r2SCAN meta-GGA run on Sn3PdRu2Mg3 (P-62m) finished: interband imaginary permittivity ε″ at 0.5 eV = 53, interband imaginary permittivity ε″ at 0.75 eV = 65, interband imaginary permittivity ε″ at 1 eV = 30, interband imaginary permittivity ε″ at 1.25 eV = 18, interband imaginary permittivity ε″ at 1.5 eV = 18, interband imaginary permittivity ε″ at 2 eV = 14
r2SCAN meta-GGA run on NbTiZr (C2/m) finished: interband imaginary permittivity ε″ at 3 eV = 17, interband imaginary permittivity ε″ at 5 eV = 9.0
r2SCAN meta-GGA run on Fe2Rh (P-3m1) finished: interband imaginary permittivity ε″ at 0.5 eV = 50, interband imaginary permittivity ε″ at 0.75 eV = 63, interband imaginary permittivity ε″ at 1 eV = 42, interband imaginary permittivity ε″ at 1.25 eV = 35, interband imaginary permittivity ε″ at 1.5 eV = 30, interband imaginary permittivity ε″ at 2 eV = 24
r2SCAN meta-GGA run on Cu4Zr3Mg (I4/mmm) finished: interband imaginary permittivity ε″ at 3 eV = 13, interband imaginary permittivity ε″ at 5 eV = 9.4
r2SCAN meta-GGA run on Bi2SnPd7As2 (I4/mmm) finished: interband imaginary permittivity ε″ at 3 eV = 9.1, interband imaginary permittivity ε″ at 5 eV = 5.1
r2SCAN meta-GGA run on In2Rh4SrGe4 (I-42m) finished: interband imaginary permittivity ε″ at 3 eV = 20, interband imaginary permittivity ε″ at 5 eV = 9.1
r2SCAN meta-GGA run on PdIrYLa (F-43m) finished: interband imaginary permittivity ε″ at 0.5 eV = 21, interband imaginary permittivity ε″ at 0.75 eV = 12, interband imaginary permittivity ε″ at 1 eV = 22, interband imaginary permittivity ε″ at 1.25 eV = 27, interband imaginary permittivity ε″ at 1.5 eV = 26, interband imaginary permittivity ε″ at 2 eV = 15
r2SCAN meta-GGA run on Sn4CuPd (I4/mcm) finished: interband imaginary permittivity ε″ at 3 eV = 13, interband imaginary permittivity ε″ at 5 eV = 6.3